crystal; space group; functional; wavelength at the reflectance minimum [nm]; R_min at the reflectivity dip [%]
LaAu4Al8Ge; I4/mmm; DFT (r2SCAN); 660; 42
TiPd9Al2; P4/mmm; DFT (r2SCAN); 420; 58
Zr5Pb3Te; P63/mcm; DFT (r2SCAN); 570; 42
In2AgMg9; P4/mmm; DFT (r2SCAN); 510; 81
Al4Ni2YCa; Amm2; DFT (r2SCAN); 580; 49
Fe3Co4Rh; P4/mmm; DFT (r2SCAN); 460; 53
Ta2Pd6Pt; C2/m; DFT (r2SCAN); 420; 53
Zn4RhNiLa2; Amm2; DFT (r2SCAN); 650; 51
GaPd2SrGe; P4/nmm; DFT (r2SCAN); 400; 32
Ga6Au2LaBa3; P6/mmm; DFT (r2SCAN); 420; 30
InAg2Ba; R-3m; DFT (r2SCAN); 420; 27
YCI; C2/m; r2SCAN+rVV10; 510; 16
Ru4HfY3; P4/mmm; DFT (r2SCAN); 440; 36
Ga2Pt2Ti; Pmmn; DFT (r2SCAN); 620; 50
SrNi2GeAs; I4mm; DFT (r2SCAN); 670; 47
RbZn13; Fm-3c; DFT (r2SCAN); 480; 68
BiAu2BaP; P21/m; r2SCAN+rVV10; 690; 41
Ag4Zn5; I4/mmm; DFT (r2SCAN); 420; 68
ScPt2Au; I-4m2; DFT (r2SCAN); 630; 48
ZrLaSe3; Cmcm; r2SCAN+rVV10; 640; 21
La4As3; I-43d; r2SCAN+rVV10; 550; 27
Sn2Ta; Fddd; DFT (r2SCAN); 440; 48
CaYCo2Si4; Amm2; DFT (r2SCAN); 520; 34
AsSe; Pmma; r2SCAN+rVV10; 410; 34